Computed values

We ran r2SCAN+rVV10 on MgGa2SnAs4 in I-42m and found that its density ρ is 4.87 g cm⁻³, its E_hull (compound itself excluded from the hull) is 24 meV atom⁻¹ and its energy of cohesion is 3.35 eV per atom.

When Mg16Co15InGe16 in I-42m is calculated with DFT (r2SCAN), the density ρ is 5.64 g cm⁻³, the E_hull (compound itself excluded from the hull) is 35 meV atom⁻¹, the energy of cohesion is 3.57 eV per atom and the DOS at E_F is 0.45 per eV per atom.

When Ca3Co2O7 in Cmc21 is calculated with r2SCAN+U, the density ρ is 4.46 g cm⁻³ and the E_hull (compound itself excluded from the hull) is 83 meV atom⁻¹.

We ran r2SCAN+rVV10 on Li4CuAgGe2 in I-42d and found that its density ρ is 5.17 g cm⁻³, its E_hull (compound itself excluded from the hull) is 3 meV atom⁻¹, its energy of cohesion is 3.05 eV per atom and its DOS at E_F is 0.28 per eV per atom.

When CaRhSi3 in I4mm is calculated with DFT (PBEsol), the density ρ is 4.47 g cm⁻³, the E_hull (compound itself excluded from the hull) is -14 meV atom⁻¹ and the DOS at E_F is 0.38 per eV per atom.

We ran DFT (r2SCAN) on CuTa3O8 in P21/c and found that its density ρ is 8.75 g cm⁻³, its E_hull (compound itself excluded from the hull) is 36 meV atom⁻¹ and its energy of cohesion is 6.94 eV per atom.

We ran DFT (r2SCAN) on Ca2P2S6 in C2/m and found that its density ρ is 2.19 g cm⁻³, its E_hull (compound itself excluded from the hull) is 61 meV atom⁻¹ and its energy of cohesion is 4.04 eV per atom.

We ran DFT (r2SCAN) on NaV3O7 in Pnma and found that its density ρ is 3.49 g cm⁻³, its E_hull (compound itself excluded from the hull) is 37 meV atom⁻¹ and its energy of cohesion is 5.73 eV per atom.

We ran DFT (r2SCAN) on Sr2Sc2O5 in C2/m and found that its density ρ is 4.32 g cm⁻³, its E_hull (compound itself excluded from the hull) is 92 meV atom⁻¹ and its energy of cohesion is 6.27 eV per atom.

We ran DFT (r2SCAN) on Cd2UO5 in C2/c and found that its density ρ is 7.70 g cm⁻³, its E_hull (compound itself excluded from the hull) is 22 meV atom⁻¹ and its energy of cohesion is 5.01 eV per atom.

When Sc2FeAl4Si2 in I4/mmm is calculated with DFT (r2SCAN), the density ρ is 3.44 g cm⁻³, the E_hull (compound itself excluded from the hull) is 31 meV atom⁻¹, the energy of cohesion is 4.53 eV per atom and the DOS at E_F is 0.39 per eV per atom.

We ran r2SCAN+rVV10 on In2SnBr6 in R3 and found that its density ρ is 4.71 g cm⁻³, its E_hull (compound itself excluded from the hull) is 30 meV atom⁻¹ and its energy of cohesion is 2.83 eV per atom.